Calculated properties

B3LYP-D4/C-PCM with no outer waters predicts that [Ge(C2O4)(H2O)] in water (distorted trigonal pyramidal, singlet, ligand bound by 2 carboxyl O; ligand, in any protonation state: oxalate) has a largest harmonic wavenumber of 3770 1/cm.
B3LYP-D4/C-PCM with no outer waters gives [WOF2(OH)2]- (solvent: water) (distorted trigonal bipyramidal, doublet) a largest harmonic wavenumber of 3758 1/cm.